First-principles data

nitrogen dangling bond with two Si neighbours and one Al neighbour plus an added F atom, near the interface of Si3N4 grown on the polar faces of Al0.25Ga0.75N, 1.1 Å into the amorphous Si3N4 from interface 1, the metal face, (0001), of Al0.25Ga0.75N against Si3N4 / TASK (remark: one site in one model; one charge is only metastable; the glass itself may hold the carrier; a lower structure may be missing; the passivant doesn't stay bonded at the defect; the defect moves or rebonds away from this site; a nearby site is lower; a lower state of another sort isn't counted; the same calculation in HSE06 missed its lab check) / transition level above valence band of Al0.25Ga0.75N (0/-1) 0.33 eV
Ga vacancy near the SiO2/Al0.25Ga0.75N interface, polar faces, 1.2 Å into the Al0.25Ga0.75N from interface 2, the N face, (000-1), of Al0.25Ga0.75N against SiO2, at a site bonded to 4 N / HISS (remark: one site in one model; a metastable level in HSE06; the defect moves or rebonds away from this site; includes a wider rearrangement of the stack; not converged with the cell's size; the same calculation in HSE06 missed its lab check) / transition level above valence band of Al0.25Ga0.75N (+2/-1) 2.31 eV / transition level above valence band of Al0.25Ga0.75N (0/-1) 2.25 eV